{"formula": "a-SiN:H ([H] = 20 at.%, cell composition Si44N62H26)", "case": "reaction Si-H + HBr → Si-Br + H2 of one molecule with one Si-H bond, for a single site chosen for its low-energy product, bond length 1.48 Å, the Si under attack bound to 1 H and 3 N and the departing H to 1 Si", "xc": "r2SCAN+rVV10", "remark": "not checked against measurements; the glass is a bond-switching model", "pre-reaction complex (PRC) formation energy from the free gas molecule and the empty glass host [eV]": -0.72}
{"formula": "non-crystalline Ga2O3", "case": "reaction Ga-O + H2O → Ga-OH + H-O of one molecule with one Ga-O bond, one typical bond, r = 1.82 Å, θ(Ga–O–Ga) = 119°/133° to it, nearest neighbors of attacked Ga: 4 O, of leaving O: 3 Ga", "xc": "PBE0-D3(BJ) on r2SCAN+rVV10 geometries", "remark": "not checked against measurements; a learned potential made the glass; other bonds change too; the search is unsure in glasses with a metal", "pre-reaction complex (PRC) formation energy from the free gas molecule and the empty glass host [eV]": -0.73}